DFT results

| Compound | Symmetry | System | Method | Remark | Result |
|---|---|---|---|---|---|
| Pb3CdS2Se2 | R3m | -4.5% uniaxial strain along [11-20] | HSE | without LO-TO splitting | highest Γ-point phonon frequency 252 1/cm |
| hexagonal TlGaSSe | P63mc | +2.4% equibiaxial strain in (0001) | r2SCAN+D3(BJ) | without LO-TO splitting | highest Γ-point phonon frequency 274 1/cm |
| tetragonal Mg2GeTe4 | I-42m | - | HSE | without LO-TO splitting | highest Γ-point phonon frequency 249 1/cm |
| tetragonal cesium tellurate (Cs2TeO4) | I4/mmm | - | GGA-PBEsol | doubtful: two programs disagree under PBEsol | ε(0) 22.2 |
| Nb10CoRh | C2/m | +3% biaxial strain in the (100) plane | rVV10 | - | near-Fermi-level density of states (DOS, window half-width ≈ 0.4 eV) 0.994 states/eV per atom |
| tetragonal MgV2Rh3 | P4/mmm | - | GGA-PBEsol | - | lowest zone-centre optic mode frequency (negative when imaginary) 88.74 1/cm |
| orthorhombic ordered ZnS0.8Te0.2 | Imm2 | - | GGA-PBEsol | doubtful | ε(0) 9.9 |
| orthorhombic Rb3NbO4 | Imm2 | - | HSE06+BSE | - | binding energy E_bind of the lowest momentum-direct exciton 1.026 eV; refractive index at 589 nm including excitonic effects 1.723 |